Simulation summary

When La4Ir2Se (R-3m) is calculated with r2SCAN+rVV10, the unscreened plasma energy of the conduction electrons is 1.15 eV, the minimum unscreened ħω_p over polarizations is 0.84 eV, the lowest-energy plasmon is 10.89 eV, the percentage of solar radiation absorbed by an opaque slab is 52 %, the visible light transmission (VLT) through a 10 nm film is 52 % and the bandwidth of hyperbolic dispersion is 0.00 eV.
When orthorhombic Pd8In2S (Immm) is calculated with DFT-r2SCAN, the unscreened plasma energy of the conduction electrons is 3.88 eV, the minimum unscreened ħω_p over polarizations is 3.36 eV, the plasmonic figure of merit −ε′/ε″ at 633 nm is 0.22, the percentage of solar radiation absorbed by an opaque slab is 41 %, the visible light transmission (VLT) through a 10 nm film is 26 % and the bandwidth of hyperbolic dispersion is 0.00 eV.
We ran DFT-r2SCAN on Ag4Au2In3 (P-1) and found that its unscreened plasma energy of the conduction electrons is 7.16 eV, its minimum unscreened ħω_p over polarizations is 6.42 eV, its lowest-energy plasmon is 9.71 eV, its plasmonic figure of merit −ε′/ε″ at 633 nm is 1.1, its percentage of solar radiation absorbed by an opaque slab is 21 % and its visible light transmission (VLT) through a 10 nm film is 23 %.
When Ta2IrSi2 (C2/m) is calculated with DFT-r2SCAN, the unscreened plasma energy of the conduction electrons is 2.64 eV, the minimum unscreened ħω_p over polarizations is 2.45 eV, the lowest-energy plasmon is 21.72 eV, the percentage of solar radiation absorbed by an opaque slab is 45 %, the visible light transmission (VLT) through a 10 nm film is 20 % and the bandwidth of hyperbolic dispersion is 0.00 eV.
When Zr3RuGa3Ge2 (P-62m) is calculated with DFT-r2SCAN, the unscreened plasma energy of the conduction electrons is 3.08 eV, the lowest-energy plasmon is 16.86 eV, the percentage of solar radiation absorbed by an opaque slab is 47 %, the visible light transmission (VLT) through a 10 nm film is 22 %, the bandwidth of hyperbolic dispersion is 0.00 eV and the average interband ε₂ between 800 and 2500 nm is 29.
When cubic Sc3ZrP3 (P2_13) is calculated with DFT-r2SCAN, the unscreened plasma energy of the conduction electrons is 1.72 eV, the lowest-energy plasmon is 17.89 eV, the plasmonic figure of merit −ε′/ε″ at 633 nm is 0.09, the percentage of solar radiation absorbed by an opaque slab is 49 %, the visible light transmission (VLT) through a 10 nm film is 41 % and the average interband ε₂ between 800 and 2500 nm is 34.
We ran DFT-r2SCAN on Zr6RhN (P-1) and found that its unscreened plasma energy of the conduction electrons is 2.65 eV, its minimum unscreened ħω_p over polarizations is 2.21 eV, its lowest-energy plasmon is 15.40 eV, its percentage of solar radiation absorbed by an opaque slab is 42 %, its visible light transmission (VLT) through a 10 nm film is 21 % and its bandwidth of hyperbolic dispersion is 0.00 eV.
We ran DFT-r2SCAN on tetragonal La12MgAl3 (P4/mmm) and found that its unscreened plasma energy of the conduction electrons is 3.47 eV, its minimum unscreened ħω_p over polarizations is 3.29 eV, its lowest-energy plasmon is 10.02 eV, its plasmonic figure of merit −ε′/ε″ at 633 nm is 0.57, its percentage of solar radiation absorbed by an opaque slab is 32 % and its visible light transmission (VLT) through a 10 nm film is 19 %.